Calculated properties

intermetallic TaIrZn2(100) surface (space group I-4m2, #119), d_slab = 10.4 Å; mBEEF; work function: 4.81 eV
scandium monoselenide (space group P-6m2, #187), S dopant on a Se site, substitution level 1/18; PET-OMat-S (machine-learned potential); substitution energy: -0.35 eV
BaCoSi2 (space group Pmmn), (100) surface, 3.9 Å film; PBEsol+DMFT; largest lasting moment of a d shell in the paramagnet: 0.565 μB; largest instantaneous moment of a d shell: 1.367 μB; mass enhancement of the quasiparticles: 1.913
hafnium vanadium oxide HfVO4 (space group C2/m, #12); DFT (r2SCAN); largest spin moment on one atom: 0.796 μB
intermetallic SrMg2Rh2 (space group I4/mmm, #139); hybrid DFT (HSE06); formation energy: -0.38 eV per atom
intermetallic Fe5Pt2PdNi2 (space group P4/mmm, #123), Co dopant on a Pt site, with 25% cobalt; r2SCAN+rVV10; density of states within about 0.4 eV of the Fermi level: 0.704 states/eV per atom; spin polarisation near the Fermi level: -61.05 %; net spin moment of the cell: 36.93 μB; largest spin moment on one atom: 3.179 μB
Zn3SSe2 (space group P3m1, #156), Te dopant on a S site (site 2 of 2), substitution level 1/8; HISS; computed widest gap near the Fermi level: 2.959 eV; computed gap between filled and empty levels: 2.959 eV
LiNbO3-type ZnGeO3 (space group R3c), Rh substituting for Ge, 12.5% Rh; hybrid DFT (HSE06); computed widest gap near the Fermi level: 1.727 eV; computed gap between filled and empty levels: 1.642 eV; net spin moment of the cell: 1 μB; largest spin moment on one atom: 0.696 μB
intermetallic MgPt5Ag2 (space group C2/m, #12), neutral Mg vacancy, relative to the pure elements, supercell of 32 atoms; DFT (r2SCAN); formation energy: 3.11 eV
roquesite (copper indium sulfide), Zr dopant on a Cu site, substitution level 1/8; DFT (r2SCAN); substitution energy: 0.70 eV
barium lead chloride BaPbCl4 (space group P4/mmm, #123); PET-OMat-S (machine-learned potential) (remark: without LO-TO splitting); highest zone-center phonon frequency: 192 cm⁻¹
intermetallic RuCuCo2Al4 (space group I4/mmm, #139), neutral Cu-on-Ru antisite defect, simulation box of 32 atoms; DFT (r2SCAN); density of states within about 0.4 eV of the Fermi level: 0.364 states/eV per atom
intermetallic Ba2SrMg (space group P4/mmm, #123), Ca dopant on a Mg site, substitution level 1/8; DFT (r2SCAN); density of states within about 0.4 eV of the Fermi level: 1.226 states/eV per atom
ordered W0.5Mo0.5, (100)-oriented slab, thickness ≈ 8 Å, Ta substituted for the outermost Mo; DFT (PBEsol); mean distance to the nearest neighbour: 2.657 Å; height between the outermost atoms: 6.292 Å; distance from a replaced site to the nearest atom of the rest of the film: 2.680 Å
Sr4Ni2Pt6Si7Ge (space group I-42m, #121); MACE-MPA-0 (machine-learned potential); shear modulus (Hill average): 37.56 GPa; Young's modulus (Hill average): 100.4 GPa; highest zone-centre vibration of the computed cell: 305.7 cm⁻¹; energy of mixing from Sr2NiPt3Si4 and Sr2NiPt3Ge4 in the P-4m2 structure: 0.381 meV/atom; Poisson's ratio (Hill average): 0.336; longitudinal speed of sound in a polycrystal: 4.204 km/s
Lu3Sc3Al2N (space group Fmm2); DFT (r2SCAN); transverse speed of sound in a polycrystal: 2.866 km/s; elastic Debye temperature: 343.8 K